First-principles data

compound  system  functional  remark  reverse Ea relative to isolated adsorbed products [eV]
reaction Si3H8* → SiH3SiH2* + SiH3* on Si-terminated IrSi(011) (axes b < a < c) precovered with 4.4 PF3 per nm²  A = 1.57 nm²  rev-vdW-DF2  this method missed its lab check on clean surfaces' barriers; the surface itself rearranges; a bond is so stretched that an adsorbate may be little more than its pieces; an adsorbed state may be short-lived; further bonds break past the saddle  2.52
the reaction SiHCl3* → SiHCl2* + Cl* on Ni/Si-terminated NiSi(111) precovered with 1.9 dmap per nm²  1.54 nm² cell, dmap: 1-dimethylamino-2-propoxide  RPBE//rev-vdW-DF2  the layer has a lower arrangement that the search missed; the saddle is mainly another motion than the bond's breaking  2.35
SiCl₂(ad) → SiCl(ad) + Cl(ad) on Co/Si-terminated CoSi(100) precovered with 10.2 × 10¹⁴ O atoms/cm²  A = 1.17 nm²  r2SCAN+rVV10//rev-vdW-DF2  the same calculation in rev-vdW-DF2 missed its lab check on clean surfaces' barriers; the surface itself rearranges; the energy of spin polarization is rev-vdW-DF2's; the layer rearranges into a lower form than its reference; an adsorbed state may be short-lived; the saddle has no imaginary mode on a rigid slab; counts from the reactant's rearranged layer; may include a further rebuilding of the surface; the slab's lower magnetic state isn't used  0.09
the reaction RuCl4* + Si* → RuCl3* + SiCl* on Ru/Si-terminated CsCl-type RuSi(110) precovered with 14.4 Si per nm²  0.97 nm² cell  r2SCAN+rVV10//rev-vdW-DF2  the same calculation in rev-vdW-DF2 missed its lab check on clean surfaces' barriers; the surface itself rearranges; the layer rearranges into a higher form than its reference, and a lower one may exist; an adsorbed state may be short-lived; only an estimate, as no saddle converged  4.64
*HCOOH → *COOH + *H on CO*-precovered Rh(211), 9.4 CO* nm⁻²  A = 1.07 nm²  optB88-vdW//rev-vdW-DF2  the same calculation in rev-vdW-DF2 missed its lab check on clean surfaces' barriers; the layer rearranges into a higher form than its reference, and a lower one may exist; the barrier may be too high, as the path starts above the reactants' lowest state  0.75
bond-breaking step HCOOH* → HCO* + OH* on Mo(321) with a pre-adsorbed (Cp) layer of 2.4 nm⁻²  A = 1.67 nm²  r2SCAN+rVV10//rev-vdW-DF2  the same calculation in rev-vdW-DF2 missed its lab check on clean surfaces' barriers; the layer rearranges into a lower form than its reference; the layer has a lower arrangement that the search missed  1.90
the reaction Me-amd* → CH3NC(CH3)NCH2* + H* on Ru(10-15) precovered with 23.6 B per nm²  1.35 nm² cell, Me-amd: N,N'-dimethylacetamidinate  RPBE//rev-vdW-DF2  the surface itself rearranges; the barrier may be far too high, as the path may not begin at the reactant's lowest pose; the search may have missed a lower arrangement of the layer; the barrier may be too low, as DFT didn't follow the whole path  2.47